First-principles data

Crystal; Symmetry; Theory; Modulus of rigidity [GPa]; Tensile modulus [GPa]
orthorhombic O10 Sn3 Zn4; Pmn2_1; DFT (r2SCAN); 60; 162
rhombohedral C2 Co1 Mg1 O6; R-3; r²SCAN+U; 66; 169
tetragonal Cd1 In2 P4 Sn1; P-42m; r²SCAN+rVV10; 32; 84
Sr2AgHgCdV3O12; Ibca; DFT (r2SCAN); 28; 76
cubic Be5 Ni3; Im-3m; DFT (r2SCAN); 88; 227
rhombohedral Al2 Mg1 O6 Ti1; R3; r²SCAN+U; 122; 307
orthorhombic Al3 B8; Fmmm; DFT (r2SCAN); 124; 304
Ni(BrO3)2; P3; r²SCAN+U; 23; 56
MgZnTe2; I-42d; r²SCAN+rVV10; 18; 47
orthorhombic Ca1 Ge1; Pnma; DFT (r2SCAN); 39; 93
cubic Ni2 O7 Y2; Fd-3m; r²SCAN+U; 117; 295
monoclinic Bi1 I1 O7 S1; P2_1/c; r²SCAN+rVV10; 28; 73
rhombohedral Ca1 N2 Nb1; R-3m; DFT (r2SCAN); 147; 357
tetragonal scheelite BiVO4; I4_1/a; DFT (r2SCAN); 46; 125
orthorhombic Co1 O6 W1 Y1; Pna2_1; r²SCAN+rVV10; 108; 274
orthorhombic Cu5 Te4; Pmm2; DFT (r2SCAN); 19; 49